* LiCaSb (space group P4/nmm): DFT-PBEsol calculated VBM–CBM gap 0.7 eV
* CsGeClI2 (space group Pmmm): DFT-HSE06 calculated VBM–CBM gap 2.4 eV
* MgZnO2 (space group P3m1), +2% biaxial strain in the (10-10) plane: HSE06@PBE calculated VBM–CBM gap 3.3 eV [experiment: Mg0.5Zn0.5O (alloy): band gap = 4.5 eV (film, metastable solid solution)]
* Sc$_2$GeSiO$_7$ (space group Cm): DFT (LDA) calculated VBM–CBM gap 4.3 eV